DFT results

Compound	Method	Remark	Barrier height ΦBn [eV]	Barrier height ΦBp [eV]
LaSi on Si(001), with segregated Te	r2SCAN with HSE06 band edges	this method failed its lab check	0.29	0.83
Pnma strontium metatantalate (100) contacted by Fd3̄m LaPt₂ (110)	r2SCAN+rVV10 with HSE06 band edges	this method failed a lab check: a barrier's change between two metals on one substrate	0.33	4.47
HfH2 on ZnO(10-10)	r2SCAN with HSE06 band edges	this method failed its lab check	-0.33	2.83
I4/mmm MoSi2(110) on Pnnm FeAs2(010)	r2SCAN+rVV10 with HSE06 band edges	this method failed a lab check: a barrier's change between two metals on one substrate	0.35	0.97
monolayer tin monoxide/iron (110)	r2SCAN+rVV10 with HSE06 band edges	this method failed a lab check: a barrier's change between two contacts, against spectra	1.628	2.36
4H-SiC (0001̄) with a zinc overlayer	r2SCAN with HSE06 band edges	this method failed its lab check	2.76	0.37
6H-SiC (0001̄) with a ScAu overlayer	r2SCAN with HSE06 band edges	this method failed its lab check	1.07	1.84
Fm-3m Co(110) on Imma SiB3(010)	r2SCAN+rVV10 with HSE06 band edges	this method failed a lab check: a barrier's change between two metals on one substrate	0.49	1.69
silicon (100) with a Mg₃La overlayer	r2SCAN with HSE06 band edges	this method failed its lab check	0.19	0.93
AlGaN₂ (0001) with a Zr₂Ni overlayer	r2SCAN with HSE06 band edges	this method failed its lab check	0.54	3.65
F4̄3m aluminum arsenide (100) contacted by Pnnm copper diselenide (101)	r2SCAN+rVV10 with HSE06 band edges	this method failed a lab check: a barrier's change between two metals on one substrate	1.13	0.85
ScNiGa2 on Ge(001)	r2SCAN with HSE06 band edges	this method failed its lab check	0.37	0.28
Pb on 3C-SiC(001)	r2SCAN with HSE06 band edges	this method failed its lab check	0.52	1.70
P4̄m2 InGaAs₂ (100) [zincblende (110)] contacted by I4̄ trinickel phosphide (100)	r2SCAN+rVV10 with HSE06 band edges	this method failed a lab check: a barrier's change between two metals on one substrate	0.16	0.40
Pca2₁ hafnium oxide (100) contacted by R3̄m Bi₄Se₃ (0001)	r2SCAN+rVV10 with HSE06 band edges	this method failed a lab check: a barrier's change between two metals on one substrate	2.04	4.00
R3̄m aluminum carbide (0001) contacted by P6₃/mmc V₂GaC (0001)	r2SCAN+rVV10 with HSE06 band edges	this method failed a lab check: a barrier's change between two metals on one substrate	0.14	2.00